NH4CuF3 [I4/mcm] by DFT (r2SCAN) → formation energy -1.24 eV/atom
Sr2BiTaO6 [P21/c] by hybrid DFT (HSE06) → formation energy -2.58 eV/atom
BeZnSi2As4 [C2] by hybrid DFT (HSE06) → formation energy -0.28 eV/atom
Y5ON4 [I4/m] by DFT (r2SCAN) → formation energy -2.25 eV/atom
Na2LaAcO2N2H2 [P-3m1] by DFT (r2SCAN) → formation energy -1.55 eV/atom
Cs2TaF7 [P1] by DFT (r2SCAN) → formation energy -3.44 eV/atom
BeZnAl2As2Te2 [P-421m] by DFT (r2SCAN) → formation energy -0.53 eV/atom
W19S36 [R3] by r2SCAN+rVV10 → formation energy -0.84 eV/atom
Li2PdSn [F-43m] by DFT (r2SCAN) → formation energy -0.59 eV/atom
Pt2AlGe [P21/c] by DFT (r2SCAN) → formation energy -0.77 eV/atom
A15 Ta3Au by DFT (r2SCAN) → formation energy -0.06 eV/atom
LiHg2Cd8MoS12 [P1] by r2SCAN+rVV10 → formation energy -0.64 eV/atom